DFT results

atomic F adsorbed on Ru/Si-terminated CsCl-type RuSi(110) precovered with 10.3 F per nm², 0.97 nm² cell / rev-vdW-DF2 (remark: the surface itself rearranges; the layer rearranges into a lower form than its reference; an adsorbed state may be short-lived; the search may have missed a lower arrangement of the layer; may include a further rebuilding of the surface; the layer is metastable) / net charge of the adsorbed species by Bader analysis: -0.83 e / work function change upon adsorption, ΔΦ: 0.16 eV / highest harmonic wavenumber of the adsorbate: 660 cm-1